First-principles data

formula & symmetry & system & functional & surface energy σ [J/m2] \\
\hline
In₂(CN₂)₃ & R-3c, rhombohedral & (02-21)-oriented surface & r²SCAN+rVV10 & 0.76 \\
ZrNi₂Zn₃ & Imm2, orthorhombic & (110)-oriented surface, without spin polarization & r²SCAN & 1.79 \\
NiPd₅ & P4/mmm, tetragonal & (100)-oriented surface & r²SCAN & 1.81 \\
La3Lu3MoSb2 & P-62m & (0001) surface & r²SCAN & 1.05 \\